Computed values

SiMe2Cl2 adsorbed on bare Ir(111), coverage 0.98 per nm², intact / r2SCAN+rVV10 (remark: at best metastable, as a reacted form is lower in r2SCAN+rVV10) / net Bader charge on the adsorbate: 0.07 e / work function change on adsorption: -0.62 eV
CH3C(C)CH3/Ru(10-11) / rev-vdW-DF2 / net Bader charge on the adsorbate: -0.54 e / work function change on adsorption (one adsorbate per 0.93 nm²): -0.61 eV / highest harmonic wavenumber of the adsorbate: 2986 cm-1
CH3CH2CH/Mo(110) / rev-vdW-DF2 / net Bader charge on the adsorbate: -0.74 e / work function change on adsorption (one adsorbate per 1.12 nm²): -0.54 eV / highest harmonic wavenumber of the adsorbate: 3016 cm-1
α-cristobalite SiO2(101) with 4.9 Si-CH3 per nm² and adsorbed BCl3, coverage 0.61 per nm², intact / r2SCAN+rVV10 / net Bader charge on the adsorbate: 0.00 e / vacuum level shift on adsorption: 0.04 eV
Si2Cl6 adsorbed on bare CoSi2(111), ending in a Si-Co-Si trilayer, coverage 0.91 per nm², intact / r2SCAN+rVV10 (remark: at best metastable, as a reacted form is lower in r2SCAN+rVV10) / net Bader charge on the adsorbate: -0.05 e / work function change on adsorption: -0.13 eV
TiF3/C54-TiSi2(111) (Si-terminated, Si precoverage 8.8 nm⁻²), 1.36 nm² cell / rev-vdW-DF2 / net Bader charge on the adsorbate: 0.17 e / work function change on adsorption: 0.30 eV / highest harmonic wavenumber of the adsorbate: 734 cm-1
adsorbed atomic H on Si-terminated Mo5Si3(110) / rev-vdW-DF2 / net Bader charge on the adsorbate: -0.38 e / work function change on adsorption (one adsorbate per 1.01 nm²): -0.01 eV / highest harmonic wavenumber of the adsorbate: 1323 cm-1
Rh(CH3C(CH2)CH3)(CO)2/RhAl(110) (Al/Rh-terminated) / rev-vdW-DF2 / net Bader charge on the adsorbate: -0.97 e / work function change on adsorption (one adsorbate per 1.01 nm²): -0.37 eV / highest harmonic wavenumber of the adsorbate: 3140 cm-1